First-principles data

When the polar o-phase of ZrO2 (Pca2₁) ((011) film at +3% biaxial strain, uniform polarization reversal with the polar and spacer layers swapping roles) is calculated with r2SCAN+rVV10, the mean anion displacement between the two polarization states, relative to the cations is 0.496 angstrom and the effective charge of an anion over its travel is -1.92 e. When cation-codoped polar orthorhombic ZrO2 containing Mg (6.25% of cation sites) and Ta (12.5% of cation sites) (stress-free, one quasi-random Zr26Ta4Mg2O64 cell, uniform polarization reversal through the tetragonal structure) is calculated with r2SCAN+rVV10, the mean anion displacement between the two polarization states, relative to the cations is 0.549 angstrom and the effective charge of an anion over its travel is -1.97 e. When wurtzite Al0.75Sc0.25N co-doped with Si on 2.08% of cation sites and C on 2.08% of anion sites (stress-free, one quasi-random Al35Sc12SiCN47 cell, uniform polarization reversal through the layered hexagonal structure) is calculated with r2SCAN+rVV10, the mean anion displacement between the two polarization states, relative to the cations is 1.087 angstrom and the effective charge of an anion over its travel is -3.03 e. When polar o-Hf0.5Zr0.5O2 co-doped with cation-site Sc (6.25%) and anion-site H (3.12%) (stress-free, one quasi-random Hf15Zr15Sc2O62H2 cell, uniform polarization reversal through the tetragonal structure) is calculated with r2SCAN+rVV10, the mean anion displacement between the two polarization states, relative to the cations is 0.565 angstrom and the effective charge of an anion over its travel is -1.89 e. When polar orthorhombic (Pca21) HfO2 with Lu on 6.25% of the cation sites and compensating vacancies on 1.56% of the O sites ((111) film at +2% biaxial strain, one quasi-random Hf30Lu2O63 cell, uniform polarization reversal through the tetragonal structure) is calculated with r2SCAN+rVV10, the mean anion displacement between the two polarization states, relative to the cations is 0.498 angstrom and the effective charge of an anion over its travel is -1.93 e. We ran r2SCAN+rVV10 on cation-codoped polar orthorhombic HfO2 containing Y (6.25% of cation sites) and Ta (6.25% of cation sites) ((001) film at -2% biaxial strain, one quasi-random Hf28Y2Ta2O64 cell, uniform polarization reversal with oxygen crossing the cation planes, through Pbcm) and found that its mean anion displacement between the two polarization states, relative to the cations is 0.685 angstrom and its effective charge of an anion over its travel is -1.98 e. When cation-codoped polar orthorhombic Hf0.5Zr0.5O2 containing Y (6.25% of cation sites) and Ta (6.25% of cation sites) ((001) film at 0% biaxial strain, one quasi-random Hf14Zr14Y2Ta2O64 cell, uniform polarization reversal with oxygen crossing the cation planes, through Pbcm) is calculated with r2SCAN+rVV10, the mean anion displacement between the two polarization states, relative to the cations is 0.700 angstrom and the effective charge of an anion over its travel is -2.03 e. When Pca2₁ Hf0.5Zr0.5O2 with 6.25% Mg on cation sites, compensated by vacancies on 3.12% of O sites ((111) film at 0% biaxial strain, one quasi-random Hf15Zr15Mg2O62 cell, uniform polarization reversal through the tetragonal structure) is calculated with r2SCAN+rVV10 (remark: the tetragonal structure is distorted), the mean anion displacement between the two polarization states, relative to the cations is 0.496 angstrom and the effective charge of an anion over its travel is -1.98 e. We ran r2SCAN+rVV10 on Pca2₁ ZrO2 with 6.25% Ga on cation sites, compensated by vacancies on 1.56% of O sites ((111) film at +2% biaxial strain, one quasi-random Zr30Ga2O63 cell, uniform polarization reversal with oxygen crossing the cation planes, through Pbcm) and found that its mean anion displacement between the two polarization states, relative to the cations is 0.853 angstrom and its effective charge of an anion over its travel is -2.02 e. We ran r2SCAN+rVV10 on Sn-doped polar orthorhombic HfO2 (Pca2₁) with Sn on 6.25% of cation sites ((111) film at -2% biaxial strain, one quasi-random Hf30Sn2O64 cell, uniform polarization reversal with the polar and spacer layers swapping roles) and found that its mean anion displacement between the two polarization states, relative to the cations is 0.593 angstrom and its effective charge of an anion over its travel is -1.95 e. We ran r2SCAN+rVV10 on Pca2₁ HfO2 with 6.25% Y on cation sites, compensated by vacancies on 1.56% of O sites ((001) film at -3% biaxial strain, one quasi-random Hf30Y2O63 cell, uniform polarization reversal with oxygen crossing the cation planes, through Pbcm) and found that its mean anion displacement between the two polarization states, relative to the cations is 0.694 angstrom and its effective charge of an anion over its travel is -1.95 e.